Calculated properties

r2SCAN meta-GGA gives In2GaP2As (No. 8) a hole effective mass m_h* harmonically averaged over directions of 0.148 m_e, a Hill-averaged shear modulus G_H of 37.94 GPa, an E_VRH of 96.26 GPa, a Voigt-Reuss-Hill Poisson ratio ν_VRH of 0.269 and an empirical Vickers hardness estimate of 5.729 GPa. PET-OMat-S (machine-learned potential) gives HfZr3Mo2Si4 (Immm) a shear sound speed (polycrystalline) of 3.840 km/s and a Debye temperature from elastic constants of 491.4 K. DFT (PBEsol) predicts that Ce2LiCuO2S2 (P21/m) has a ⟨d_NN⟩ (Li site, 6-fold coordination) of 2.504 Å. HSE06 hybrid DFT predicts that ordered In0.5Ga0.5BAs2 (No. 1) (+0.75% (001) biaxial strain) has a theoretical band gap of 0.9 eV.